We ran RPBE on the Σ17(530)[001] symmetric tilt grain boundary of fcc iridium (remark: not checked against measurements) and found that its work of separation of the interface is 3.75 J/m2.
When the Σ17(334)[1-10] symmetric tilt grain boundary of fcc aluminum is calculated with RPBE (remark: not checked against measurements), the work of separation of the interface is 1.23 J/m2.
When the Σ3 (110) twist grain boundary in bcc Mo is calculated with RPBE (remark: not checked against measurements), the work of separation of the interface is 4.70 J/m2.
When WSi2 (C11b), (103)[010] symmetric tilt grain boundary is calculated with DFT (PBEsol) (remark: not checked against measurements), the work of separation of the interface is 4.49 J/m2.
We ran RPBE on the Σ33 (118)[1-10] symmetric tilt grain boundary in bcc Ta (remark: not checked against measurements) and found that its work of separation of the interface is 3.81 J/m2.
We ran DFT (r2SCAN) on the Σ65 (11 3 0)[001] symmetric tilt grain boundary in bcc W (remark: not checked against measurements) and found that its work of separation of the interface is 5.57 J/m2.
We ran hybrid DFT (HSE06) on the Σ33 (714)[11-2] symmetric tilt grain boundary in diamond-cubic Si (remark: not checked against measurements; may depend on the cell's size) and found that its work of separation of the interface is 2.80 J/m2.
We ran DFT (r2SCAN) on the [001]-axis Σ29(520) STGB in fcc-Cu (remark: not checked against measurements) and found that its work of separation of the interface is 2.78 J/m2.
When the Σ21(541) STGB (tilt axis [-111]) in fcc-Rh is calculated with DFT (PBEsol) (remark: not checked against measurements; a lower structure may exist), the work of separation of the interface is 4.18 J/m2.
We ran DFT (PBEsol) on the (114)[1-10] symmetric tilt grain boundary in θ-CuAl2 (remark: not checked against measurements) and found that its work of separation of the interface is 2.45 J/m2.
When the Σ5 (210)[001] symmetric tilt grain boundary in diamond-cubic C is calculated with hybrid DFT (HSE06) (remark: not checked against measurements), the work of separation of the interface is 10.06 J/m2.
We ran RPBE on the (21-32) twin boundary in WC-type WC (remark: not checked against measurements) and found that its work of separation of the interface is 4.30 J/m2.
When hcp Ru(0001) / 12.3 Cl atoms nm⁻² / hcp Ru(0001) (bottom layer named first, in-plane close-packed directions parallel) is calculated with DFT (PBEsol) (remark: the same calculation in r2SCAN missed its lab check; an idealized interface; a small or negative work is unsure), the W_sep (weakest cleavage plane) is 0.02 J/m2.
When the (20-21) twin boundary of WC-structured TaN is calculated with DFT (PBEsol) (remark: not checked against measurements; a lower structure may exist), the work of separation of the interface is 4.01 J/m2.
We ran DFT (r2SCAN) on the Σ19 [-111](532) symmetric tilt boundary in face-centred cubic Au (remark: not checked against measurements) and found that its work of separation of the interface is 1.68 J/m2.
We ran DFT (r2SCAN) on the (103) twin boundary of MnP-structured NiSi (remark: not checked against measurements; a lower structure may exist; the cut leaves faces that lie above the crystal's plain ones) and found that its work of separation of the interface is 3.76 J/m2.